{"compound": "Ti2TaSi6", "space_group": "C222, orthorhombic", "method": "HSE03", "electronic DOS in a window of about ±0.4 eV centered on the Fermi energy [states/eV per atom]": 0.253}
{"compound": "La2Ir3Ga", "space_group": "R-3m", "method": "HSEsol", "electronic DOS in a window of about ±0.4 eV centered on the Fermi energy [states/eV per atom]": 0.391}
{"compound": "Hf4SeS", "space_group": "P-6m2", "system": "Zr substituting for Hf (3-fold site), 1 in 16", "method": "r2SCAN+SOC", "electronic DOS in a window of about ±0.4 eV centered on the Fermi energy [states/eV per atom]": 0.453}
{"compound": "Cu5ZnO8", "space_group": "I-4m2, tetragonal", "method": "HSE06 hybrid DFT", "electronic DOS in a window of about ±0.4 eV centered on the Fermi energy [states/eV per atom]": 0.003, "largest single-site spin moment (m_max) [μB]": 1.089}
{"compound": "Zr4GaC2P", "space_group": "P-6m2", "method": "BEEF-vdW", "electronic DOS in a window of about ±0.4 eV centered on the Fermi energy [states/eV per atom]": 0.428}
{"compound": "Ti5Mo5Ge3Si3", "space_group": "Cm, monoclinic", "system": "Hf_{Ti} (next to 2 Ge, 2 Mo, 3 Si and 4 Ti), 1-in-10 replacement", "method": "DFT (PBEsol)", "electronic DOS in a window of about ±0.4 eV centered on the Fermi energy [states/eV per atom]": 0.571}
{"compound": "Y12Ni6Sn", "space_group": "Im-3, cubic", "method": "r2SCAN-L", "electronic DOS in a window of about ±0.4 eV centered on the Fermi energy [states/eV per atom]": 0.839}
{"compound": "Cu2Al3", "space_group": "P-3m1, trigonal", "method": "r2SCAN meta-GGA", "electronic DOS in a window of about ±0.4 eV centered on the Fermi energy [states/eV per atom]": 0.231}
{"compound": "MgCu2Zn4", "space_group": "I4/mmm, tetragonal", "system": "V_{Zn}[0], 28-atom simulation cell", "method": "HSE06 hybrid DFT", "electronic DOS in a window of about ±0.4 eV centered on the Fermi energy [states/eV per atom]": 0.241}
{"compound": "Al2C", "space_group": "P-3m1, trigonal", "method": "DFT-LDA", "electronic DOS in a window of about ±0.4 eV centered on the Fermi energy [states/eV per atom]": 0.156}
{"compound": "CoNi2Zn", "space_group": "I4/mmm, tetragonal", "method": "r2SCAN+rVV10", "electronic DOS in a window of about ±0.4 eV centered on the Fermi energy [states/eV per atom]": 0.749, "spin polarisation in the vicinity of the Fermi level [%]": -62.45, "largest single-site spin moment (m_max) [μB]": 1.982}
{"compound": "Sc2Mn3Zn2Cd2", "space_group": "Fmm2, orthorhombic", "method": "r2SCAN+rVV10", "electronic DOS in a window of about ±0.4 eV centered on the Fermi energy [states/eV per atom]": 0.617, "mixing energy relative to Sc2Mn3Zn4 and Sc2Mn3Cd4 in the Fmmm structure [meV/atom]": 111.0}